Calculated properties

We ran r²SCAN+rVV10 on the ZrB2 (0001)/hexagonal GaN (0001)A interface (remark: this method failed a lab check: work of separation) and found that its W_sep is 4.89 J m-2.